DFT (r2SCAN) run on Si4Sn3Ge (Pm-3m) (remark: doubtful: the cell and its end members may not have kept one structure) finished: energy of mixing from SiSn and SiGe in the Fm-3m structure = 36.57 meV/atom
DFT (PBE) run on MgSb2O6 (P42/mnm), (100) surface, 7.1 Å film finished: surface energy = 1.06 J/m²